| compound | symmetry | case | theory | remark | result |
|---|---|---|---|---|---|
| Heusler MnFe2Al (110) | - | 6.0 Å thick film | vdW-DF-cx | not the ground state | density of states within about 0.2 eV of the Fermi level 1.653 states/eV per atom; spin polarisation near the Fermi level 14.25 %; largest spin moment on one atom 1.737 μB |
| Fe6SiGe2 | P-62m | (10-10) surface, 22.3 Å film | HSEsol | - | magnetic moment 1.61 μB/atom |
| gallium orthotantalate (001) | C2/m, #12 | 19.1 Å thick film | r2SCAN meta-GGA | - | surface energy 0.57 J/m2 |
| Ge2 Mn1 Ni1 Sr1 | I-4m2, #119 | V_Mn^×, 25-atom cell, chemical potentials of the pure elements | r2SCAN meta-GGA | - | formation energy 1.01 eV |
| La2 O6 Pd1 Zn1 | R-3, #148 | Pd_La^×, periodic cell with 30 atoms | HSE06 hybrid DFT | - | mean outward shift of the defect site's first shell of neighbours -0.270 Å; largest shift of a host atom 0.368 Å |
| Rh2CoSe6 | - | (100) film, about 9 Å thick (on the ordered crystal's own axes), with S for the outermost Se | HSE06 hybrid DFT | doubtful: the average over energy may be far from the value at the Fermi level itself, and can even change the other way | density of states within about 0.2 eV of the Fermi level 0.542 states/eV per atom |
| Y2PtZn3 | Pmm2 | neutral Zn vacancy (next to 1 Pt and 2 Zn), 24-atom cell, from the pure elements | DFT (PBEsol) | - | formation energy 1.57 eV |
| Hf5 N6 Y1 (010) | C2/m, #12 | 14.5 Å thick film | DFT (PBEsol) | - | calculated band gap 0.00 eV |
| Mg2Y2Pd8SnPb3 | Cm | - | SevenNet-0 (machine-learned potential) | - | volume 19.4 Å³/atom |
| Rh2 Sn1 Ti1 | I4/mmm, #139 | - | SOGGA11 | doubtful: the average over energy may be far from the value at the Fermi level itself, and can even change the other way | density of states within about 0.4 eV of the Fermi level 0.603 states/eV per atom |
| Cu1 Ir3 | P4/mmm, #123 | V_Cu^×, periodic cell with 32 atoms | r2SCAN meta-GGA | - | density of states within about 0.4 eV of the Fermi level 0.806 states/eV per atom |
| Cr2 Sc1 Te4 | C2/m, #12 | - | MACE-MPA-0 (machine-learned potential) | - | volume 26.7 Å³/atom |